Computed values

Formula  System  Method  Remark  Result
isolated neutral Be–Te atom pair  lowest state found, φ defined by V(r) = (Z_1Z_2e²/4πε_0r)φ(r)  scalar-relativistic r²SCAN  not checked against measurements  screening function at an interatomic distance of 1.5 Å 0.00183; screening function at an interatomic distance of 1.6 Å 0.000600; screening function at an interatomic distance of 1.8 Å -0.000957; screening function at an interatomic distance of 2 Å -0.00162
isolated neutral Zn–Zr atom pair  lowest-energy spin-unrestricted solution found  scalar-relativistic LDA  unlike r2SCAN's  number of spin-up minus spin-down electrons with the atoms 1.4 Å apart 2; number of spin-up minus spin-down electrons with the atoms 1.5 Å apart 0.00
formation of CH4 and SiF3(ONH2) from SiF3(CH3) and NH2OH in aqueous solution  1 M undissociated species in pure water, implicit solvent only  ωB97M-V/C-PCM//B3LYP-D4  checked against only a few measurements  ΔG of reaction (25 °C) -70.3 kJ mol⁻¹
aqueous [Zn(C3H4N2)(H2O)5]²⁺  octahedral, singlet, ligand bound by 1 ring N, protonated at ring N; ligand, in any protonation state: imidazole  B3LYP-D4/C-PCM with no outer waters  -  highest harmonic vibrational frequency 3829 1/cm